DFT results

When F₆FrGaMg [No. 74] is calculated with r²SCAN, the density of states effective mass for electrons is 0.48 m_e, the electron effective density of states (Nc) at 300 K is 8.4e+18 cm⁻³, the energy separation to the next conduction band is 3.00 eV, the effective mass of a hole (m*_h) is 12 m_e, the hole DOS effective mass is 16 m_e and the N_v at 300 K is 1.5e+21 cm⁻³.
We ran r²SCAN on Y4Rh2Pt [R-3m] and found that its K_0 is 93 GPa.
We ran r2SCAN+rVV10 on C₈H₉F₈N₄NiP [No. 129] and found that its electric field gradient V_zz at Ni is 8.57 ×10²¹ V/m², its η_Q(Ni) is 0.00, its absolute value of the nuclear quadrupole coupling constant of nickel is 33.6 MHz, its maximum nickel nuclear quadrupole resonance (NQR) frequency is 16.8 MHz, its electric field gradient V_zz at C is 3.07 ×10²¹ V/m² and its η_Q(C) is 0.87.
When Hf₂LiN₄Y [No. 63] is calculated with r²SCAN, the enthalpy of formation is -1.8 eV atom⁻¹.
We ran r2SCAN+U on Sr6UO8 [Fm-3m] and found that its K_0 is 85 GPa.
When Eu₃O₆Tc [No. 148] is calculated with r²SCAN, the Eu-5d N(E_F) per eV per Eu atom is 0.038, the Eu-4f N(E_F) per eV per Eu atom is 3.23, the Tc-4d N(E_F) per eV per Tc atom is 0.28 and the O-2p N(E_F) per eV per O atom is 0.12.
When Cu₄MgZr₃ [No. 139] is calculated with r²SCAN, the density of states at the Fermi level is 0.74 per eV per atom.
When Cl₆NaSnY [No. 163] is calculated with r2SCAN+rVV10, the cell volume per atom is 28 A^3/atom.
We ran r²SCAN on C₂InTi₄ [No. 166] and found that its C 2p electron count per atom (filled states) is 3.4 and its occupied C 2p band center relative to the Fermi level is -3.55 eV.
When BaCaGeO₄ [No. 11] is calculated with r2SCAN shifted to the HSE06 gap, the direct absorption edge (α = 1 μm⁻¹) is 5.55 eV, the calculated blueshift of the absorption onset from the bandgap is 0.08 eV, the direct absorption edge (α = 10 μm⁻¹) is 6.69 eV, the α_direct at λ = 589 nm is 0.00 per μm and the ideal solar conversion efficiency of a 0.5 micron thick PV cell without phonon-assisted absorption is 0.0 %.
We ran r²SCAN on Cu₃La₄Zn [No. 25] and found that its L* is 84, its a* is -4, its yellowness (b*) is 12 and its chroma in the CIE L*a*b* colour space is 13.
We ran r2SCAN shifted to the HSE06 gap on Ag₃Sb₄Sc₃ [No. 220] and found that its refractive index n (λ → ∞) is 5.10, its optical dielectric constant is 26.1, its n at 589 nm is 4.86, its direct absorption edge (α = 1 μm⁻¹) is 1.05 eV, its calculated blueshift of the absorption onset from the bandgap is 0.29 eV and its direct absorption edge (α = 10 μm⁻¹) is 1.27 eV.